Calculated properties

## LiRhHfO4 (Imma)
Boltzmann equation in r²SCAN results
share of the lattice thermal conductivity that is tunnelling between modes at 300 K by the Boltzmann equation in r2SCAN: 3.30 %
ratio of the best direction's lattice thermal conductivity to the worst's at 300 K by the Boltzmann equation in r2SCAN: 1.92
lattice thermal conductivity in its worst direction at 300 K by the Boltzmann equation in r2SCAN: 7.76 W/(m K)
mean width of the phonons, as a share of their frequency, at 300 K by the Boltzmann equation in r2SCAN: 2.72 %
mean lattice thermal conductivity in r2SCAN at 300 K: 12.37 W/(m K)

## zinc-blende GaSb (F-43m)
Boltzmann equation in r²SCAN+rVV10 results
share of the lattice thermal conductivity that is tunnelling between modes at 300 K by the Boltzmann equation in r2SCAN: 0.00 %
ratio of the best direction's lattice thermal conductivity to the worst's at 300 K by the Boltzmann equation in r2SCAN: 1.00
lattice thermal conductivity in its worst direction at 300 K by the Boltzmann equation in r2SCAN: 37.86 W/(m K)
mean width of the phonons, as a share of their frequency, at 300 K by the Boltzmann equation in r2SCAN: 0.50 %
mean lattice thermal conductivity at 300 K by the Boltzmann equation in r2SCAN: 37.86 W/(m K)
experiment: thermal conductivity 33 W/(m K) (zincblende, 298 K)

## K2NaAlAs2 (Ibam)
Boltzmann equation in r²SCAN results
share of the lattice thermal conductivity that is tunnelling between modes at 300 K by the Boltzmann equation in r2SCAN: 5.88 %
ratio of the best direction's lattice thermal conductivity to the worst's at 300 K by the Boltzmann equation in r2SCAN: 2.60
lattice thermal conductivity in its worst direction at 300 K by the Boltzmann equation in r2SCAN: 1.23 W/(m K)
mean width of the phonons, as a share of their frequency, at 300 K by the Boltzmann equation in r2SCAN: 1.68 %
mean lattice thermal conductivity in r2SCAN at 300 K: 2.17 W/(m K)

## Zr₃Al₂O (P4₁32, cubic)
Boltzmann equation in r²SCAN results
share of the lattice thermal conductivity that is tunnelling between modes at 300 K by the Boltzmann equation in r2SCAN: 1.68 %
mean width of the phonons, as a share of their frequency, in r2SCAN at 300 K: 0.5 %

## AlSiTe (R-3m, rhombohedral)
Boltzmann equation in r²SCAN+D4 results
share of the lattice thermal conductivity that is tunnelling between modes at 300 K by the Boltzmann equation in r2SCAN: 0.21 %
mean lattice thermal conductivity at 300 K by the Boltzmann equation in r2SCAN: 21.83 W/(m K)
mean width of the phonons, as a share of their frequency, in r2SCAN with dispersion forces at 300 K: 0.5 %
lattice thermal conductivity in its worst direction at 300 K by the Boltzmann equation in r2SCAN: 1.86 W/(m K)
ratio of the lattice thermal conductivity in r2SCAN with dispersion forces at 300 K in the best direction to that in the worst: 17.1

## ordered CuIn₀.₅Al₀.₅Te₂ (I-4, tetragonal)
Boltzmann equation in r²SCAN results
share of the lattice thermal conductivity that is tunnelling between modes at 300 K by the Boltzmann equation in r2SCAN: 0.96 %
ratio of the best direction's lattice thermal conductivity to the worst's at 300 K by the Boltzmann equation in r2SCAN: 1.08
lattice thermal conductivity in its worst direction at 300 K by the Boltzmann equation in r2SCAN: 7.07 W/(m K)
mean width of the phonons, as a share of their frequency, at 300 K by the Boltzmann equation in r2SCAN: 1.23 %
mean lattice thermal conductivity in r2SCAN at 300 K: 7.43 W/(m K)

## Sn5Se7 (C2/m)
Boltzmann equation in r²SCAN results
share of the lattice thermal conductivity that is tunnelling between modes at 300 K by the Boltzmann equation in r2SCAN: 17.88 %
mean width of the phonons, as a share of their frequency, at 300 K by the Boltzmann equation in r2SCAN: 4.25 %

## CuMg₂GaSe₄ (I-42m, tetragonal)
Boltzmann equation in r²SCAN results
share of the lattice thermal conductivity that is tunnelling between modes at 300 K by the Boltzmann equation in r2SCAN: 2.07 %
ratio of the best direction's lattice thermal conductivity to the worst's at 300 K by the Boltzmann equation in r2SCAN: 1.08
lattice thermal conductivity in its worst direction at 300 K by the Boltzmann equation in r2SCAN: 5.49 W/(m K)
mean width of the phonons, as a share of their frequency, at 300 K by the Boltzmann equation in r2SCAN: 1.61 %
mean lattice thermal conductivity at 300 K by the Boltzmann equation in r2SCAN: 5.77 W/(m K)

## Sr₂Sc₂Sn₂O (I4/mmm, tetragonal)
Boltzmann equation in r²SCAN results
share of the lattice thermal conductivity that is tunnelling between modes at 300 K by the Boltzmann equation in r2SCAN: 3.50 %
mean width of the phonons, as a share of their frequency, at 300 K by the Boltzmann equation in r2SCAN: 3.12 %

## RbCu₃Se₂ (P-3m1, trigonal)
Boltzmann equation in r²SCAN results
share of the lattice thermal conductivity that is tunnelling between modes at 300 K by the Boltzmann equation in r2SCAN: 15.20 %
ratio of the best direction's lattice thermal conductivity to the worst's at 300 K by the Boltzmann equation in r2SCAN: 1.39
lattice thermal conductivity in its worst direction at 300 K by the Boltzmann equation in r2SCAN: 0.81 W/(m K)
mean width of the phonons, as a share of their frequency, at 300 K by the Boltzmann equation in r2SCAN: 6.40 %
mean lattice thermal conductivity at 300 K by the Boltzmann equation in r2SCAN: 1.02 W/(m K)

## Sr2ZnWO6 (P21/c)
Boltzmann equation in r²SCAN results
share of the lattice thermal conductivity that is tunnelling between modes at 300 K by the Boltzmann equation in r2SCAN: 19.51 %
ratio of the best direction's lattice thermal conductivity to the worst's at 300 K by the Boltzmann equation in r2SCAN: 1.16
lattice thermal conductivity in r2SCAN at 300 K in the worst direction: 2.44 W/(m K)
mean width of the phonons, as a share of their frequency, at 300 K by the Boltzmann equation in r2SCAN: 3.48 %
mean lattice thermal conductivity at 300 K by the Boltzmann equation in r2SCAN: 2.63 W/(m K)

## MgInGaO₄ (R3m, rhombohedral)
Boltzmann equation in r²SCAN results
share of the lattice thermal conductivity that is tunnelling between modes at 300 K by the Boltzmann equation in r2SCAN: 1.40 %
ratio of the best direction's lattice thermal conductivity to the worst's at 300 K by the Boltzmann equation in r2SCAN: 1.44
lattice thermal conductivity in its worst direction at 300 K by the Boltzmann equation in r2SCAN: 15.95 W/(m K)
mean width of the phonons, as a share of their frequency, at 300 K by the Boltzmann equation in r2SCAN: 1.36 %
mean lattice thermal conductivity at 300 K by the Boltzmann equation in r2SCAN: 20.61 W/(m K)
mean lattice thermal conductivity in r2SCAN at 300 K in grains of 20 nm: 6.08 W/(m K)